Crystal	Symmetry	Case	Method	Remark	Result
La3In2Ga	P-3m1	(10-10) surface, 14.1 Å film	r2SCAN+SOC	doubtful: it includes the strain energy of another functional's geometry	surface energy 0.91 J/m2
FeTi2Si2	C2/m	-	r2SCAN	-	unit-cell parameter a 9.324 Å; lattice constant b 3.770 Å; lattice constant c 8.922 Å; calculated density 4.979 g/cm³; average nearest-neighbor distance ⟨d$_{NN}$⟩ 2.362 Å; ∠(a, c) of the conventional cell 117.9 °
tetragonal zirconium titanium chromium nitride Zr$_{2}$Ti$_{2}$CrN$_{5}$ (110)	I4mm	thickness t = 8.7 Å	PBEsol	not the ground state	work function 2.73 eV
monoclinic Ta$_{2}$Nb$_{4}$CN$_{5}$ (100)	C2/m	thickness t = 5.6 Å	r2SCAN+SOC	-	average DOS within approximately ±0.2 eV of the Fermi level 0.422 states/eV per atom
hexagonal Mo$_{3}$Ru$_{5}$ intermetallic	P$\bar{6}$m2	(11$\bar{2}$0) surface plane, thickness t = 4.1 Å	r2SCAN	-	work function 4.12 eV
hexagonal scandium arsenide Sc$_{2}$As (10$\bar{1}$0)	P$\bar{6}$2m	thickness t = 6.3 Å	LDA	-	work function 3.68 eV
Sr3Ir2Ga4	C2/m	(010) surface, 4.5 Å film	HSE06	-	work function 2.81 eV
triclinic In$_{4}$SiGeS$_{10}$	P1	-	r2SCAN	-	energy of mixing ΔE$_{mix}$ (reference states: In$_{2}$GeS$_{5}$ and In$_{2}$SiS$_{5}$, both in space group P1) 0.100 meV per atom
Mg2ScPd2	P-3m1	(11-20) surface, 9.0 Å film	PBEsol	-	average DOS within approximately ±0.2 eV of the Fermi level 0.579 states/eV per atom
scandium copper sulfide Sc$_{2}$CuS	-	(110)-oriented film, ~10 Å thick, indexed on the ordered crystal's axes, outermost Sc replaced by Y	PBEsol	-	work function 2.89 eV
hexagonal titanium tin nitride Ti$_{2}$SnN	P6$_{3}$/mmc	lead substitutional on tin, substitution level 1/8	r2SCAN	-	unit-cell parameter a 3.167 Å; lattice constant c 13.42 Å; average distance from the dopant site to its 12 nearest neighbors 3.069 Å; atomic volume change ΔΩ/Ω$_{0}$ 0.716 %
tetragonal copper oxide Cu$_{4}$O$_{3}$	I4$_{1}$/amd	beryllium substitutional on copper (4-fold site), x_Be = 12.5%	r2SCAN	-	lattice constant c 9.766 Å; average distance from the dopant site to its 4 nearest neighbors 1.835 Å; atomic volume change ΔΩ/Ω$_{0}$ -3.464 %
trigonal WTiSiC$_{3}$	P3m1	-	mBEEF	-	theoretical electronic band gap 0.00 eV
orthorhombic CePtZn intermetallic	Pnma	(001) surface plane, thickness t = 4.0 Å	r2SCAN+SOC	-	net magnetization 0.41 μB/atom
monoclinic Ta$_{2}$Nb$_{6}$AsP$_{7}$	Pm	neutral tantalum antisite on the niobium site (site 2 of 6), relative to the pure elements, supercell of 32 atoms	r2SCAN	-	E$_{f}$ 0.18 eV
tetragonal NbW$_{2}$Ge$_{2}$Si$_{4}$ (110)	I4mm	thickness t = 9.2 Å	HISS	-	work function 4.29 eV
Hf2Te3	P21/m	(100) surface, 13.9 Å film	HSE06	doubtful: it includes the strain energy of another functional's geometry	surface energy 0.53 J/m2
monoclinic calcium silver germanide CaAgGe$_{2}$ (010)	P2$_{1}$/m	thickness t = 8.5 Å	HSE06	-	work function 4.06 eV
Sn2O3	-	Sb substituting for Sn (6-fold site) in a sheet, 1 in 12	HSEsol	-	theoretical max. energy gap near E$_{F}$ 1.200 eV; theoretical ε(lowest unoccupied) − ε(highest occupied) 1.003 eV; M$_{tot}$ per cell 1 μB; largest local spin magnetic moment μ$_{spin}$ 0.186 μB
tetragonal Ti$_{5}$WZn$_{2}$ intermetallic	I4/mmm	(100) surface plane, thickness t = 9.0 Å	HSE06	-	work function 4.32 eV
monoclinic mercury zinc telluride HgZn$_{3}$Te$_{4}$	Pm	neutral tellurium vacancy defect (site 4 of 4), relative to the pure elements, supercell of 32 atoms	LDA	doubtful: it includes the strain energy of another functional's geometry	E$_{f}$ 2.04 eV
Rh$_{3}$Sn$_{4}$ intermetallic	-	(100)-oriented film, approximately 12 Å thick	PBEsol	-	work function 4.31 eV
tetragonal palladium copper selenide Pd$_{5}$CuSe$_{8}$	I$\bar{4}$m2	neutral copper antisite on the palladium site (6-fold site), relative to the pure elements, supercell of 28 atoms	r2SCAN+D3(BJ)-ATM	doubtful: it includes the strain energy of another functional's geometry	E$_{f}$ 0.73 eV
As2Se3	P-3m1	sheet, 3 layers	rVV10	-	direction-averaged hole mass m$_{h}$ (harmonic mean) 0.446 m_e
trigonal magnesium palladium antimonide Mg$_{2}$Pd$_{3}$Sb	P$\bar{3}$m1	-	r2SCAN	-	ΔH$_{f}$ -0.65 eV/atom
ThSi2-type YSi2	I41/amd	Sb substituting for Si, 1 in 36	OFR2	-	average DOS within approximately ±0.4 eV of the Fermi level 0.412 states/eV per atom
hexagonal WMo$_{2}$Ru$_{3}$ intermetallic	P$\bar{6}$m2	(11$\bar{2}$0) surface plane, thickness t = 8.2 Å	PBEsol	-	surface energy 3.00 J/m2
Ta2N	P-31m	(11-20) surface, 7.9 Å film	PBEsol	-	work function 3.92 eV
rhombohedral tantalum germanide Ta$_{8}$Ge$_{5}$	R$\bar{3}$m	tin substitutional on germanium (12-fold site), substitution level 1/10	r2SCAN+SOC	doubtful: it includes the strain energy of another functional's geometry	substitution energy E$_{sub}$ 1.26 eV
In3Ga3AlSb7	Cm	neutral Ga-on-Sb antisite (site 6 of 7), 42-atom cell, from the pure elements	r2SCAN	doubtful	E$_{f}$ 1.26 eV
orthorhombic barium iridium oxide Ba$_{2}$IrO$_{3}$ (010)	Immm	thickness t = 8.0 Å	BEEF-vdW	-	work function 2.65 eV
monoclinic Sn$_{3}$Ge$_{2}$S$_{5}$Se$_{5}$	Cm	-	r2SCAN+D3(BJ)	-	ΔH$_{f}$ -0.39 eV/atom